Computed values

PET-OMat-S (machine-learned potential) predicts that Al4AsN2P (space group R3m) ((11-20) biaxial strain, ε_∥ = +3.6%, ε_⊥ = 0) has an energy relative to the unstrained cell of 31.30 meV/atom and a mean in-plane stress, positive in tension of 7.972 GPa.

rev-vdW-DF2 gives CuMg2O4Pb (space group Pmm2) (at the lattice parameters of CdPbMg2O4) a net moment of 0.09 μB per atom.

DFT (r2SCAN) gives Au3V (space group Pm-3m) (at the lattice parameters of VRh3) a density of states within about 0.2 eV of the Fermi level of 0.594 states/eV per atom, a mean Fermi velocity of 3.304 10⁵ m/s, a spin polarisation near the Fermi level of 27.10 %, a shear modulus (Hill average) of 67.56 GPa, a Young's modulus (Hill average) of 193.2 GPa and an elastic constant C11 of 494.0 GPa.

hybrid DFT (HSE06) gives AsCoZr (space group P4/nmm) a calculated band gap of 0.00 eV.